DFT results

formula  symmetry  functional  phonon-limited TCR at 300 K [% per K]
H2LiPd3  Cmmm, no. 65  DFT-PBEsol  0.51
AlGeSc  Cmcm, no. 63  DFT-PBEsol  0.38
AuGeLi2  F-43m, no. 216  DFT-PBEsol  0.36
Hg2Rh  P4/mmm, no. 123  DFT-PBEsol  0.35